| Crystal | Symmetry | Theory | Result |
|---|---|---|---|
| Rb3Ag2HgCl9 | P-3m1 | r2SCAN+rVV10 | electrons per atom (filled shells, Rb 4p) 6.0; band centre from the Fermi level (filled shells, Rb 4p) -9.71 eV; electrons per atom (filled shells, Ag 4d) 9.5; band centre from the Fermi level (filled shells, Ag 4d) -3.56 eV; electrons per atom (filled shells, Hg 5d) 9.9; band centre from the Fermi level (filled shells, Hg 5d) -6.37 eV |
| Nb14IrGa | Cmmm | DFT-r2SCAN | interband ε2 (0.5 eV) 153; interband ε2 (0.75 eV) 81; interband ε2 (1 eV) 55; interband ε2 (1.25 eV) 42; interband ε2 (1.5 eV) 37; interband ε2 (2 eV) 25 |